formula & symmetry & system & functional & remark & result \\
\hline
B/P co-doped amorphous silica (3 B and 2 P per 14 Si, Si$_{28}$B$_{6}$P$_{4}$O$_{75}$ supercell) & - & reaction P=O + NH3 → P(NH2)-OH of one molecule with one P=O bond, at a 1.45 Å bond chosen as representative, where the P under attack has four O neighbors at 1.45, 1.57, 1.57 and 1.60 Å and the O of the double bond is bonded to 1 P & PBE0-D3(BJ) on r2SCAN+rVV10 geometries & barely checked against measurements; the glass is a bond-switching model; other bonds change too; probably about 0.2 eV too low, to judge by coupled cluster on molecules; includes the molecule's move from another atom, where it may react more easily & activation barrier (from the molecule's lowest state beside the bond) 1.20 eV \\
B2 MgAg & Pm-3m, #221 & orientation-averaged, single crystal, diffuse surface scattering (p = 0) & r2SCAN + a Boltzmann size-effect model & not checked against measurements; its bulk resistivity comes from a calculation that missed its lab check & thin-film resistivity at 295 K (5 nm thick) 11.9 μΩ cm; thin-film resistivity at 295 K (10 nm thick) 8.06 μΩ cm; thin-film resistivity at 295 K (20 nm thick) 5.92 μΩ cm; thin-film resistivity at 295 K (50 nm thick) 4.53 μΩ cm \\
HBr/α-cristobalite SiO$_{2}$(101), surface groups: 2.4 OSiMe3 nm⁻² + 2.4 OH nm⁻² & - & coverage 0.61 × 10¹⁴ cm⁻², molecular state & RPA@PBEsol//r2SCAN+rVV10 & not checked against measurements; one of several forms of this termination & adsorption energy (negative if bound) -0.28 eV \\
electron-impact ion-pair formation from gas-phase CClBr giving CCl⁺ and Br⁻ & - & - & ωB97M-V//ωB97X-D3(BJ) & not checked against measurements & thermochemical threshold energy at 0 K 8.12 eV \\
Ru(0001)-(2×2) with 0.25 ML of O in hcp sites & - & C atom (in CO; bonded to O, and to Ru of the surface) of the adsorbed product of the step Ru(dmbd)(CO)3 → Ru(dmbd)(CO)2* + CO* (dmbd = 2,3-dimethylbutadiene), surface concentration Γ = 0.99 nm⁻² & r2SCAN ΔSCF on r2SCAN+rVV10 geometries & its lab check passed, but had no case like this; the product may have lower forms & core-level C 1s binding energy (from the Fermi level, calibrated to one measured line) 285.58 eV \\
Ca (single atom) / free-standing 1L h-BN with tetravacancy (1 N + 3 adjacent atoms missing) & - & adsorption site, 68-atom periodic sheet & HSE06+rVV10 on r2SCAN+rVV10 geometries & - & highest filled level relative to the vacuum (on the atom's side) -6.46 eV; lowest empty level relative to the vacuum (on the atom's side) -5.69 eV \\
amorphous indium gallium oxide with an atomic In:Ga ratio of 2:1 & - & In atom (bonded to 6 O at 2.08 to 2.30 Å), defect-free, melt-quenched sample 2 & r2SCAN & such values missed their lab check, which had only other elements; a learned potential made the glass; the sign means little, as η is near 1 & quadrupole coupling C_Q of ¹¹⁵In -157 MHz; field-gradient asymmetry η 0.90 \\
amorphous indium zinc oxide with an atomic In:Zn ratio of 1:1 & - & O atom (bonded to 2 In and 2 Zn; to 2 In and 3 Zn without the defect; 2.45 Å from the defect) at interstitial H (charge -1; as H on metal; nearest metals Zn at 1.7 Å, In at 1.8 Å, Zn at 2.5 Å, In at 2.8 Å and Zn at 3.3 Å) & r2SCAN & such values missed their lab check; a learned potential made the glass; usually not the lowest form at this charge & quadrupole coupling C_Q of ¹⁷O -3.44 MHz; field-gradient asymmetry η 0.36 \\
the gas-phase dissociative electron attachment e⁻ + Zr(NH2)4 → Zr(NH2)3 + NH2⁻ & - & - & r2SCAN-D4//ωB97X-D3(BJ) & not checked against measurements & thermochemical threshold energy at 0 K 3.48 eV \\
elementary step SiH$_{2}$Cl$_{2}$* → SiH$_{2}$Cl* + Cl* over Co/Si-terminated CoSi(100) with 20.5 Co adatoms per nm² & - & slab cell with a surface area of 1.17 nm² & RPBE//rev-vdW-DF2 & the saddle is mainly another motion than the bond's breaking; further bonds break past the saddle & energy of the transition state relative to the gas-phase reactant 0.37 eV \\
acetone adsorbed on Si0.5Ge0.5(100)-(2×1), with one H on each dimer atom & - & coverage 0.82 per nm², reacted: C3H7O (with H from the surface, on Si) & rev-vdW-DF2//r2SCAN+rVV10 & not checked against measurements; one random arrangement of the alloy; other products may be lower & reactive adsorption energy from the gas (negative if exothermic) -1.65 eV \\
intermediate in the aqueous cleavage of the Si-C bond of SiF3-CH3 (a cluster model of a low-k organosilicate) by OH⁻ with N(CH3)4⁺ & - & 3 further explicit waters, etchant at 1 mol/L, its parts already together, associative path; at this point: adduct & ωB97M-V/SMD//B3LYP-D4 & - & Si-C Wiberg bond order (bond to the leaving group) 0.77; intrinsic atomic orbital charge on the central Si 1.91 e; intrinsic atomic orbital charge on the leaving C -0.94 e; Si-O Wiberg bond order (new bond) 0.68 \\
gaseous MoF2Cl2⁻ & - & anion of: dichlorodifluoromolybdenum & ωB97M-V//ωB97X-D3(BJ) & - & ground-state spin multiplicity 4 \\
Ga$_{2}$O$_{3}$ in the amorphous phase & - & Ga atom (neighbours O at 1.82, 1.89, 1.90, 2.04 and 2.16 Å; nearest metal Ga at 3.03 Å; 2.69 Å from the defect) at interstitial H (charge +1; as a hydroxyl; nearest metals Ga at 2.4 Å, Ga at 2.5 Å, Ga at 2.7 Å, Ga at 3.1 Å and Ga at 3.3 Å) & r2SCAN ΔSCF & not checked against measurements; a learned potential made the glass; includes a lasting rearrangement of the glass; without the cell's charged background, about 0.2 eV higher per unit of positive charge & core-level Ga 2p binding-energy shift (relative to its element's mean in the defect-free film) -0.16 eV \\
α-quartz GeO$_{2}$ & P3$_{1}$21, #152 & interstitial carbon atom (C$_{i}$) & r2SCAN with HSE06 band edges & a lower state may be missing; an unsure finite-size correction; the host's gap may be too narrow; not converged with the cell's size & transition level above valence band (+4/+2) 2.02 eV; transition level below conduction band (+4/+2) 3.47 eV \\
4H-SiC & P63mc & K on C's site, on the 2b site with 4 Si neighbours at a mean 1.88 Å & DD-RSH-CAM & a lower state may be missing & transition level above valence band (+2/+1) 1.61 eV; transition level below conduction band (+2/+1) 1.73 eV \\